Calculated properties

| compound | symmetry | case | functional | computed smallest valence-to-conduction band gap at the same k-point [eV] |
|---|---|---|---|---|
| Ca2NBr(11-20) surface | R-3m | 3.7 Å thick | HSE06@PBE | 1.967 |
| Na2Li2CaBi2 | R-3m | (11-20) surface, 4.9 Å film | r²SCAN | 0.680 |